When Ag3Zn (P63/mmc) is calculated with r2SCAN, the average Ag Bader charge is -0.11 e and the average Zn Bader charge is 0.33 e.

We ran r2SCAN on NaCdIn2(PO4)3 (C2/c) and found that its P 3p orbital occupancy per atom is 1.0, its centre of gravity of the occupied P 3p states with respect to the top of the valence band is -4.85 eV, its O 2p orbital occupancy per atom is 5.0 and its centre of gravity of the occupied O 2p states with respect to the top of the valence band is -2.61 eV.

We ran r²SCAN+U on Ho2Cu(SO4)2(TeO3)2 (P-1, triclinic) and found that its average Ho Bader charge is 2.32 e, its average Cu Bader charge is 1.27 e, its average Te Bader charge is 2.43 e, its average S Bader charge is 4.09 e and its average O Bader charge is -1.35 e.

When Sc4Bi3Se (Cmmm) is calculated with r²SCAN+rVV10, the DOS at EF with SOC is 0.37 per eV per atom.

We ran r²SCAN shifted to the HSE06 gap on BaTiTeO6 (P312, trigonal) and found that its n⊥c (λ = 589 nm) is 1.97 and its c-axis refractive index at 589 nm is 1.88.

When CeZnSbO (P4/nmm) is calculated with r2SCAN, the absolute local spin moment on Ce including SOC is 0.92 μ_B and the net spin magnetisation including spin-orbit coupling is 0.99 μB per formula unit.

We ran r²SCAN+rVV10 on YAgTeSe (P21, monoclinic) and found that its average Ag Bader charge is 0.18 e, its average Y Bader charge is 1.92 e, its average Te Bader charge is -0.96 e and its average Se Bader charge is -1.14 e.

When Ca2Cu3ZnGa4 (P-4m2, tetragonal) is calculated with r2SCAN, the ρλ along the worst axis is 14.5 ×10⁻¹⁶ Ω m².

We ran r2SCAN on MgPd6In (P-6m2, hexagonal) and found that its absorption cross section per particle volume (C_abs/V) for a small sphere immersed in water, 400 to 700 nm is 19 μm²/μm³ and its absorption cross section per particle volume (C_abs/V) for a small sphere immersed in water, 700 to 1350 nm is 5.3 μm²/μm³.

When Sr2LaPt9 (R-3m, rhombohedral) is calculated with r2SCAN, the average Bader volume per Sr atom is 16.4 Å^3, the average Bader volume per La atom is 20.3 Å^3 and the average Bader volume per Pt atom is 19.8 Å^3.

We ran r2SCAN on Ba3Ga2SnGe (Imm2, orthorhombic) (remark: metallic, and in good metals electrons carry most of the heat) and found that its bulk modulus divided by modulus of rigidity is 1.51, its vl is 3.52 km s⁻¹, its shear-wave speed cs is 2.09 km s⁻¹, its average elastic wave velocity vm is 2.31 km s⁻¹, its θD is 214 K and its minimum lattice contribution to the thermal conductivity is 0.41 W/mK.

We ran r²SCAN+rVV10 on montroydite (HgO) (Pnma, orthorhombic) and found that its bulk modulus divided by modulus of rigidity is 3.30, its vl is 2.55 km s⁻¹, its shear-wave speed cs is 1.19 km s⁻¹, its average elastic wave velocity vm is 1.34 km s⁻¹, its θD is 158 K and its minimum lattice contribution to the thermal conductivity is 0.43 W/mK.